First-principles data

We ran PBE on substitutional Sr on the La site (Sr_La) in LaY3Se4 [Pm-3m] (with 25% strontium) and found that its electronic DOS in a window of about ±0.4 eV centered on the Fermi energy is 0.523 states/eV per atom.